[r²SCAN+rVV10//rev-vdW-DF2] N2H4 adsorbed on Rh(111) precovered with 1.3 (Cp) per nm², 1.57 nm² cell (remark: the same calculation in rev-vdW-DF2 missed its lab check on clean surfaces; the slab's lower magnetic state isn't used; the clean surface's cell may differ in width): change in adsorption energy from the clean surface (positive if weaker) = 0.28 eV
[rev-vdW-DF2] CH2 on Ru(0001) precovered with C10H14 (p-cymene) at 0.6 per nm², 1.59 nm² cell, cymene: p-cymene (remark: this method missed its lab check on clean surfaces; the clean surface's cell may differ in width): change in adsorption energy from the clean surface (positive if weaker) = 0.07 eV
[rev-vdW-DF2] chd adsorbed on Mo(110) precovered with 1.7 C6H6 per nm², 1.75 nm² cell, chd: 1,3-cyclohexadiene (remark: this method missed its lab check on clean surfaces; the clean surface's cell may differ in width): change in adsorption energy from the clean surface (positive if weaker) = 0.18 eV
[RPBE//rev-vdW-DF2] Ir(acac)(CO)2 adsorbed on the (211) surface of Ir precovered by B at 2.2 per nm², 1.82 nm² cell, acac: acetylacetonate (remark: the same calculation in rev-vdW-DF2 missed its lab check on clean surfaces; it binds differently on the clean surface): change in adsorption energy from the clean surface (positive if weaker) = 0.15 eV